First-principles data

r²SCAN run on orthorhombic VAgK2S4 (Fddd, No. 70) finished: high-frequency dielectric constant ε∞ (r2SCAN) = 4.40
r²SCAN run on (110)-oriented orthorhombic PbAg2S3 surface (Cmc2_1, No. 36) finished: ionization energy = 5.18 eV
HSE06+D3 run on AlS (P63/mmc) finished: computed minimum vertical gap between the valence and conduction bands = 3.11 eV, density = 2.35 g/cm3, E_compound − E_competing phases = 77 meV/atom
r2SCAN+rVV10 run on rhombohedral Sc4SiS2 (R-3m, No. 166) finished: bulk modulus = 80 GPa